[DFT (PBEsol)] N migration in bulk fcc Au (remark: the same calculation in r2SCAN missed its lab check): substitutional N energy relative to the most stable N site there = 0.34 eV, energy difference between interstitial N and the most stable state of N there = 0.00 eV
[RPBE] N diffusion along the Σ3 (111)[1-10] symmetric tilt grain boundary in bcc W (remark: the same calculation in r2SCAN missed its lab check): substitutional N energy relative to the most stable N site there = 1.71 eV, energy difference between interstitial N and the most stable state of N there = 0.00 eV